Computed values

Q: What does DFT-r2SCAN give for ordered Mg₀.₅Hg₀.₅S (Cm) (for T = 300 K)?
A: The phonon thermal conductivity along the a axis is 1.0 W m-1 K-1, the lattice thermal conductivity along the b axis is 2.4 W m-1 K-1 and the κph ∥ c is 1.0 W m-1 K-1.

Q: What does DFT-r2SCAN give for titanium vanadium carbide (Ti₂V₃C₄) (C2/m)?
A: The superconducting Tc (mu* = 0.10) is 1.9 K and the superconducting Tc (mu* = 0.16) is 0.30 K.

Task: estimate the r2SCAN+rVV10 result for In7S10 (R32) (at 300 K).
Answer: median mean free path of heat carriers 64 nm, median speed of heat-carrying phonons 1.7 km/s and median relaxation time of heat-carrying phonons 33 ps

Task: estimate the r2SCAN+U result for FeOF (Pnma) (at 600 K).
Answer: median group velocity vg of the heat carriers in the most thermally resistive direction 2.3 km/s and τ_median of heat carriers along the axis of smallest κ 2.4 ps

Q: What does DFT-r2SCAN give for Rb₂Be₂Si₂O₇ (Pnn2)?
A: The frequency of the most intense Raman mode is 315 cm-1, the strongest Raman peak area as % of total spectral area is 39, the scattering efficiency of the strongest Raman line is 15 ×10⁻⁹ per cm per sr, the total Raman efficiency S_tot is 39 ×10⁻⁹ per cm per sr and the Tr(ε∞)/3 is 2.40.

Q: What does r2SCAN+rVV10 give for cesium erbium zinc selenide (CsErZnSe₃) (Cmcm) (for T = 600 K)?
A: The ω at 50% κph accumulation (100 nm grains) is 44 cm-1 and the ω at 90% κph accumulation (100 nm grains) is 132 cm-1.

Q: What does DFT-r2SCAN give for Cs3Y2(NH2)9 (R-3c) (remark: has imaginary modes; without LO-TO splitting)?
A: The highest Γ-point phonon frequency is 3555 cm-1.

Task: estimate the r2SCAN+SOC result for electrons in RhSbO4 (I41md) (remark: The undoped crystal's own electrons and holes change the coefficient by 10 μV/K or more up to 10¹⁹ per cm³ at 900 K, and the second set's often at heavier doping and lower temperature too. Those values hang on the gap, and on giving electrons and holes the same relaxation time. r2SCAN usually makes a gap too narrow. HSE06 gives these bands a gap of 1.98 eV).
Answer: Seebeck coefficient at 900 K and a carrier concentration of 1e+18 cm⁻³ -392 μV K⁻¹, Seebeck coefficient at 900 K and a carrier concentration of 1e+19 cm⁻³ -354 μV K⁻¹, Seebeck coefficient at 900 K and a carrier concentration of 1e+20 cm⁻³ -194 μV K⁻¹ and Seebeck coefficient at 900 K and a carrier concentration of 1e+21 cm⁻³ -122 μV K⁻¹

Q: What does r2SCAN+rVV10 give for lanthanum gold telluride (LaAuTe₂) (Pbcm)?
A: The high-frequency edge of the phonon DOS is 164 cm-1, the average phonon frequency is 94 cm-1, the Debye temperature from the mean phonon frequency is 180 K, the largest phonon band gap is 0 cm-1, the zero-point energy is 17.5 meV per atom and the specific isochoric heat capacity cv at T = 298 K is 0.165 J g⁻¹ K⁻¹.

Q: What does DFT-r2SCAN give for CuZn₂(AsO₄)₂ (P1̄)?
A: The per cent change in a-axis length for a unit-cell volume change of 1 per cent is 0.20, the per cent change in b-axis length for a unit-cell volume change of 1 per cent is 0.35 and the percent change in lattice parameter c per 1% change in volume is 0.38.

Task: estimate the DFT-r2SCAN result for rubidium chromium selenide (RbCr₅Se₈) (C2/m).
Answer: rms vibrational amplitude of Rb in the a direction at 298 K 0.255 Å, u_rms(Rb) along b at 298 K 0.138 Å, 298 K rms displacement ⟨u_c²⟩^(1/2) of rubidium atoms 0.188 Å, rms vibrational amplitude of Cr in the a direction at 298 K 0.084 Å, u_rms(Cr) along b at 298 K 0.079 Å and 298 K rms displacement ⟨u_c²⟩^(1/2) of chromium atoms 0.085 Å

Task: estimate the r2SCAN+U result for calcium magnesium vanadium oxide (CaMg₆VO₈) (P4/mmm) (for T = 300 K).
Answer: percentage ratio of third-order to harmonic forces under classical thermal sampling 13 and percentage of the inverse lifetime of heat-carrying phonons due to four-phonon collisions 8

Q: What does DFT-r2SCAN give for lanthanum scandium aluminum oxide (La₂ScAlO₆) (P2₁/c)?
A: The average on-site force constant of La is 183 N/m, the average on-site force constant of Sc is 307 N/m, the average on-site force constant of Al is 290 N/m and the average on-site force constant of O is 181 N/m.

Q: What does r2SCAN+SOC give for ordered Hg₀.₅Zn₀.₅S (I4̄2d) (remark: The undoped crystal's own electrons and holes change the coefficient by 10 μV/K or more up to 10¹⁸ per cm³ at 900 K, and the second set's often at heavier doping and lower temperature too. Those values hang on the gap, and on giving electrons and holes the same relaxation time. r2SCAN usually makes a gap too narrow. HSE06 gives these bands a gap of 1.62 eV)?
A: The undoped electrical conductivity over relaxation time along the a axis at 600 K is 0.00037 ×10¹⁸ per Ω m s, the undoped electrical conductivity over relaxation time along the a axis at 900 K is 0.017 ×10¹⁸ per Ω m s, the relaxation-time-normalized electrical conductivity of the undoped crystal parallel to the c axis at 600 K is 0.00036 ×10¹⁸ per Ω m s and the relaxation-time-normalized electrical conductivity of the undoped crystal parallel to the c axis at 900 K is 0.016 ×10¹⁸ per Ω m s.

Task: estimate the r2SCAN+rVV10 result for pyrite-type MgTe₂ (for T = 600 K).
Answer: percentage ratio of third-order to harmonic forces under classical thermal sampling 29, percentage of the inverse lifetime of heat-carrying phonons due to four-phonon collisions 31 and 100 × κC/(κP + κC) 7

Task: estimate the DFT-r2SCAN result for ZrOs intermetallic (Pm3̄m).
Answer: one-dimensional r.m.s. amplitude of vibration of zirconium atoms at 298 K 0.056 Å and one-dimensional r.m.s. amplitude of vibration of osmium atoms at 298 K 0.053 Å